Simulation summary

otherwise H-covered Si(001)-2×1 with rebonded SB steps, reaction SiH2(g) → SiH2* (addition to dangling bonds; the Si atom bridges the two sites) at the two atoms of the upper terrace's last dimer (bare Si and bare Si), 4.73 nm² cell | r²SCAN+rVV10 (remark: a structure isn't fully relaxed) | ZPE contribution to the overall reaction energy, from the separated reactants to the product: 0.16 eV